Formula; System; Theory; Remark; Homogeneous-switching coercive field from the path's steepest slope, forward [MV/cm]; Intrinsic Ec from the steepest slope of the path (backward) [MV/cm]
polar orthorhombic (Pca21) ZrO2 with N on 3.12% of the anion sites and compensating vacancies on 1.56% of the O sites; (111) film at -2% biaxial strain, Zr32O61N2 cell, uniform polarization reversal through the tetragonal structure; DFT-r2SCAN; "the same calculation in r2SCAN+rVV10 missed its lab check; real films switch at far lower fields"; 8.2; 5.2
polar orthorhombic (Pca21) HfO₂ with Sr on 6.25% of the cation sites and W on 6.25% of the cation sites; stress-free, one Hf₂₈Sr₂W₂O₆₄ SQS, homogeneous ferroelectric reversal, oxygen shifting across the cation planes via the Pbcm phase; DFT-PBEsol; "the same calculation in r2SCAN+rVV10 missed its lab check; real films switch at far lower fields"; 18.4; 17.9
polar orthorhombic (Pca21) Hf0.5Zr0.5O2; (101) film at 0% biaxial strain, one quasi-random Hf16Zr16O64 cell, uniform polarization reversal with the polar and spacer layers swapping roles; DFT-PBEsol; "the same calculation in r2SCAN+rVV10 missed its lab check; another path to the same state is lower; real films switch at far lower fields"; 14.8; 14.3
polar orthorhombic (Pca21) HfO2 with Al on 12.5% of the cation sites and compensating vacancies on 3.12% of the O sites; (111) film at -2% biaxial strain, one quasi-random Hf28Al4O62 cell, uniform polarization reversal with the polar and spacer layers swapping roles; r2SCAN+rVV10; "this method missed its lab check; a more distorted form of the stress-free polar phase is lower; probably an upper bound; real films switch at far lower fields"; 5.8; 7.5
wurtzite AlN with 16.7% Ca and 16.7% Zr on the cation sublattice; (0001)-oriented film at +3% epitaxial strain, biaxial, one Al₃₂Ca₈Zr₈N₄₈ special quasirandom structure, uniform switching through the hexagonal layered (h-BN-type) phase; DFT-r2SCAN; "the same calculation in r2SCAN+rVV10 missed its lab check; real films switch at far lower fields"; 18.0; 17.7
polar orthorhombic (Pca21) HfO₂ with N on 3.12% of the anion sites and H on 3.12% of the anion sites; Hf₃₂O₆₀N₂H₂ simulation cell under stress-free conditions, homogeneous 180° switching with the roles of the ferroelectric and spacer layers reversed; DFT-r2SCAN; "the same calculation in r2SCAN+rVV10 missed its lab check; another path to the same state is lower; real films switch at far lower fields"; 20.8; 13.5
wurtzite GaN with Be on 12.5% of the cation sites and Hf on 12.5% of the cation sites; stress-free, one quasi-random Ga36Be6Hf6N48 cell, uniform polarization reversal through the layered hexagonal structure; DFT-PBEsol; "the same calculation in r2SCAN+rVV10 missed its lab check; real films switch at far lower fields"; 25.8; 25.7
Ca-substituted wurtzite ZnO (25% cation-site substitution); (0001)-oriented film at +2% epitaxial strain, biaxial, one Zn₃₆Ca₁₂O₄₈ special quasirandom structure, uniform switching through the hexagonal layered (h-BN-type) phase; DFT-PBEsol; "the same calculation in r2SCAN+rVV10 missed its lab check; real films switch at far lower fields"; 14.4; 13.9
Hf₀.₅Zr₀.₅O₂, polar orthorhombic Pca21 structure, O sublattice 1.56% vacant with no charge compensation; (001) film with εxx = εyy = +2% in the film plane, one Hf₁₆Zr₁₆O₆₃ SQS supercell, homogeneous reversal, former spacer layers carrying the polarization afterwards and former polar layers acting as spacers; DFT (LDA); "the same calculation in r2SCAN+rVV10 missed its lab check; real films switch at far lower fields"; 31.4; 30.0
polar orthorhombic (Pca21) HfO₂ with Al on 3.12% of the cation sites and V on 3.12% of the cation sites; stress-free, one Hf₃₀AlVO₆₄ SQS, homogeneous ferroelectric reversal, oxygen shifting across the cation planes via the Pbcm phase; DFT (LDA); "the same calculation in r2SCAN+rVV10 missed its lab check; real films switch at far lower fields"; 16.0; 15.8
wurtzite AlN with 12.5% Sr and 12.5% Ge on the cation sublattice; zero stress, single Al₃₆Sr₆Ge₆N₄₈ SQS, homogeneous polarization switching via the nonpolar h-BN-like phase; r2SCAN+rVV10; "this method missed its lab check; real films switch at far lower fields"; 41.9; 39.1
polar orthorhombic (Pca21) HfO2 with Ba on 6.25% of the cation sites and Nb on 12.5% of the cation sites; stress-free, one quasi-random Hf26Nb4Ba2O64 cell, uniform polarization reversal with the polar and spacer layers swapping roles; DFT-r2SCAN; "the same calculation in r2SCAN+rVV10 missed its lab check; real films switch at far lower fields"; 7.5; 10.5